Calculated properties

We ran r²SCAN on Fe2RhAu (space group P4/mmm) and found that its a-axis length is 3.885 angstrom and its unit-cell parameter c is 3.723 angstrom.

When Y2SiS (space group I41/amd) is calculated with GGA-PBEsol, the bulk modulus B0 is 82 GPa.

We ran GGA-PBEsol on W₃Ta₅ (110) (space group P4/mmm) (9.1 Å film) and found that its surface energy σ is 2.96 J/m².

We ran r²SCAN on a substitutional lead impurity at the palladium site in PdTiGe (space group P6̄2m) (1 in 9) and found that its a-axis length is 6.706 angstrom, its unit-cell parameter c is 3.724 angstrom, its average bond length at the dopant site (4 nearest neighbors) is 2.821 angstrom and its relative change in mean atomic volume is 2.859 %.

We ran GGA-PBEsol on a neutral chlorine vacancy defect (3-fold site) in Y₂NCl₃ (space group Pbcn) (24-atom cell) and found that its total spin magnetic moment of the cell is 1 μB and its max. atomic spin moment ms is 0.073 μB.

We ran SOGGA on NiPt₂Mg₈ (space group C2/m) and found that its density of electronic states g(E) within roughly 0.4 eV on either side of the Fermi level is 0.390 states/eV per atom.

We ran r²SCAN on a neutral iridium-on-sodium antisite defect in IrCaNaH₆ (space group F4̄3m) (72-atom cell) and found that its total spin magnetic moment of the cell is 2 μB.

We ran GGA-PBEsol on a neutral copper self-interstitial in CuAu₆Pd (space group P4/mmm) (32-atom cell, from the pure elements) and found that its energy of formation is 2.41 eV.

When UBaSi₂O₈ (space group Cmcm) is calculated with r²SCAN, the computed largest gap near EF is 2.726 eV and the computed HOMO-LUMO gap is 2.726 eV.

We ran GGA-PBEsol on Nb₂TiB₂ (100) (space group P4/mbm) (12.2 Å film) and found that its E_vac − EF is 3.71 eV.

We ran r²SCAN on the (100) surface of LaIrRhAs2 (space group P4/nmm) (8.6 Å film) and found that its ⟨dNN⟩ is 2.552 angstrom, its slab thickness between the outermost nuclei is 7.069 angstrom and its minimum interatomic distance is 2.399 angstrom.

We ran HSE on HfV5 (space group P2/m) and found that its V/N is 14.7 Å^3/atom.

When SnGeSeTe (112̄0) (space group R3m) (8.4 Å film) is calculated with r²SCAN, the surface energy σ is 0.24 J/m².

We ran GGA-PBEsol on Al₂ZnPtCa (100) (space group I4mm) (12.4 Å film) and found that its surface energy σ is 1.27 J/m².

When PtPS (001) (space group P2₁3) (5.8 Å film) is calculated with r²SCAN+D3(BJ), the density of electronic states g(E) within roughly 0.2 eV on either side of the Fermi level is 0.369 states/eV per atom.

We ran r²SCAN+SOC on Te substituting for S (site 3 of 4) in In5S7 (space group C2/m) (1 in 21) (remark: doubtful: it includes the strain energy of another functional's geometry) and found that its substitution energy is 0.87 eV.

When BiPdBaSb (space group P2₁/m) is calculated with HSE, the density of electronic states g(E) within roughly 0.4 eV on either side of the Fermi level is 0.331 states/eV per atom.

We ran r²SCAN+rVV10 on neutral copper at an interstitial site in GaN (space group P4₂/mnm) (32-atom cell, Ga-rich) and found that its energy of formation is 4.91 eV.

We ran GGA-PBEsol on a substitutional lithium impurity at the vanadium site in AlB2-type VB₂ (space group P6/mmm) (1 in 8) and found that its a-axis length is 2.977 angstrom, its unit-cell parameter c is 2.996 angstrom, its average bond length at the dopant site (12 nearest neighbors) is 2.271 angstrom and its relative change in mean atomic volume is -0.168 %.

We ran HSE12 on a substitutional scandium impurity at the tantalum site in TaTiMg (space group P4/nmm) (1 in 8) and found that its density of electronic states g(E) within roughly 0.4 eV on either side of the Fermi level is 0.575 states/eV per atom.

When In₂NiPt₃La₂ (112̄0) (space group P3m1) (11.4 Å film) is calculated with HSE, the computed band gap is 0.00 eV.

We ran r²SCAN on a substitutional cadmium impurity at the indium site in InCu₆O₈ (space group Fm3̄m) (1 in 4) and found that its substitution energy is 2.15 eV.

We ran GGA-PBEsol on LaWB4 (space group Cmmm) and found that its ρ is 8.946 g/cc, its ⟨dNN⟩ is 2.055 angstrom, its a-axis length is 7.561 angstrom, its cell length b is 9.692 angstrom, its unit-cell parameter c is 3.708 angstrom and its average distance from La to its 18 nearest neighbors is 2.919 angstrom.

We ran GGA-PBEsol on a thin (001)-oriented layer of CuZrHfSi₄ (about 7 Å thick (on the ordered crystal's own axes), with Zn for the outermost Cu) and found that its ⟨dNN⟩ is 2.489 angstrom, its distance between the outermost atomic planes is 6.079 angstrom and its substituent–host nearest-neighbor distance in the film is 2.365 angstrom.

When the (11-20) surface of TlCrOsO6 (space group P312) (7.6 Å film) is calculated with HSE, the E_vac − E_CBM is 5.94 eV.

When the (110) surface of Ru2NiAl2 (space group I4mm) (8.3 Å film) is calculated with HSE, the computed band gap is 0.00 eV.

We ran r²SCAN on a neutral silver vacancy defect (site 1 of 2) in SnPbAg₂Cl₆ (space group R3) (30-atom cell) and found that its total spin magnetic moment of the cell is 1 μB and its max. atomic spin moment ms is 0.269 μB.

We ran r²SCAN on InTi₅ (010) (space group Amm2) (4.4 Å film) and found that its surface energy σ is 1.78 J/m².

When a neutral magnesium vacancy defect (next to 4 In and 4 Mg) in In₈Mg₃Ca₃ (space group C2/m) (28-atom cell) is calculated with optB88-vdW, the density of electronic states g(E) within roughly 0.4 eV on either side of the Fermi level is 0.376 states/eV per atom.

We ran r²SCAN on a thin (101̄0)-oriented layer of SnInPd₄Ca₂ (about 8 Å thick, with Sr for the outermost Ca) and found that its E_vac − EF is 3.11 eV.

When Cu substituting for Si in In2Si2O7 (space group C2/m) (1 in 6) is calculated with r²SCAN, the computed largest gap near EF is 1.786 eV and the computed HOMO-LUMO gap is 0.760 eV.

We ran PET-OMat-S+D3(BJ) (machine-learned potential) on SnCdAg₂S₃Se (space group Cm) and found that its formation energy per atom is -0.37 eV atom⁻¹.